First-principles data

bcc Mo Σ5 (001) twist grain boundary containing H, area per solute atom of 0.99 nm² by PBEsol (remark: the same calculation in r2SCAN missed its lab check) → E_seg,min (from a bulk Mo interstitial site, negative if bound) -0.97 eV
O at the coincidence interface of Mo(110) with TiN(001), most stable interstitial site, one solute atom per 0.84 nm², matched at 12:10 surface cells, rotated by 26.2°, TiN strained by -1.9% and -4.1% by r²SCAN (remark: not checked against measurements; an idealized interface, with no sites tried inside the TiN) → segregation energy from interstitial solution in bulk molybdenum (negative when the solute is bound) -2.72 eV